HSE06 (partly with r2SCAN force constants) + T-matrix and Boltzmann transport run on bixbyite In2O3 (Ia-3), iron on the indium site (Fe(In)), indium site of point symmetry S6, charge-neutral, total spin moment 5 μ_B per defect, defect density 1e20 cm⁻³ (remark: the same calculation in r2SCAN missed its lab check; leaves out scattering by the defect's spin or reorientation) finished: LTC at 300 K with a 20 nm boundary MFP = 3.71 W m-1 K-1, LTC at 300 K with a 100 nm boundary MFP = 6.09 W m-1 K-1, LTC at 300 K with a 1000 nm boundary MFP = 10.1 W m-1 K-1
r2SCAN meta-GGA run on amorphous indium gallium zinc oxide with an atomic ratio of In:Ga:Zn = 10:1:1, In atom (with a share of the trapped electrons; neighbours O at 2.12, 2.19, 2.20, 2.23 and 2.29 Å; nearest metal Zn at 3.06 Å; 2.15 Å from the defect) at an O vacancy (charge 0; the missing O was bonded to 2 In and 1 Ga; nearest metals Ga at 1.8 Å, In at 2.1 Å, In at 2.6 Å, In at 3.1 Å and In at 3.2 Å) (remark: such values missed their lab check, which had only other elements; a learned potential made the glass; it may ionize in a larger cell) finished: QCC C_Q for In-115 = -165 MHz, asymmetry η_Q of the quadrupole coupling tensor = 0.67